DFT results

the reaction RuCl2(CO)3* → RuCl(CO)3* + Cl* on Ru(0001) precovered with 13.8 Al per nm², 1.02 nm² cell | harmonic transition-state theory on r2SCAN+rVV10//rev-vdW-DF2 (remark: the same calculation in rev-vdW-DF2 missed its lab check on clean surfaces' barriers; may be too fast, as any rise to the separated fragments isn't counted) | log10 of the reaction probability per collision from the gas (300 °C): 0.0
NH<sub>3</sub>(ads) → NH<sub>2</sub>(ads) + H(ads) on Mo(321) at a NH precoverage of 14.4 nm⁻², slab cell with a surface area of 1.11 nm² | harmonic transition-state theory on optB88-vdW//rev-vdW-DF2 (remark: the same calculation in rev-vdW-DF2 missed its lab check on clean surfaces' barriers; the search may have missed a lower arrangement of the layer; any barrier to entering the layer is left out) | log10 of the reaction probability per collision from the gas (300 °C, if the layer doesn't block it): -1.2
reaction Ir(CH2CHCHCH2)(Cp)* → Ir(cyclo[CCHCHCHCH])(CH2CHCHCH2)* + H* on Ir(111) precovered with 5.6 CO per nm², slab cell with a surface area of 1.61 nm² | harmonic transition-state theory on rev-vdW-DF2 (remark: this method missed its lab check on clean surfaces' barriers; the barrier may be too low, as DFT didn't follow the whole path; any barrier to entering the layer is left out; may be too fast, as any rise to the separated fragments isn't counted) | log10 of the reaction probability per collision from the gas (300 °C, if the layer doesn't block it): 0.0
reaction Rh(Me-amd)(CO)<sub>2</sub>* → Rh(CH<sub>3</sub>NC(CH<sub>3</sub>)NCH<sub>2</sub>)(CO)<sub>2</sub>* + H* on Rh(111) precovered with 11.4 Al per nm², 1.57 nm² cell, Me-amd: N,N'-dimethylacetamidinate | harmonic transition-state theory on rev-vdW-DF2 (remark: this method missed its lab check on clean surfaces' barriers; the layer has a lower arrangement that the search missed; the surface itself rearranges; the search may have missed a lower arrangement of the layer; may be too fast, as any rise to the separated fragments isn't counted) | log10 of the reaction probability per collision from the gas (300 °C): 0.0